Simulation summary

When FePdTi2 intermetallic (P4/mmm, no. 123) is calculated with vdW-DF-cx, the electronic density of states near the Fermi level (within about 0.2 eV) is 1.039 states/eV per atom, the average Fermi velocity is 3.544 10⁵ m/s, the near-EF spin polarization is 9.56 % and the largest on-site spin moment is 0.882 μB.